Computed values

r²SCAN with HSE06 band edges gives the point defect Al_Zn in AlCuSe4Zn2 (space group I-42m) a trap level Et − Ev (+/0) of 2.21 eV and a trap depth Ec − Et (+/0) of 0.02 eV.
r²SCAN with HSE06 band edges predicts that the point defect Cl_O in BaO9Si4 (space group P-6c2) (Wyckoff 12l, x/a = 0.11, y/b = 0.44, z/c = 0.11) has a luminescence band width at 300 K for capture of a hole by the defect with charge -1 of 0.89 eV.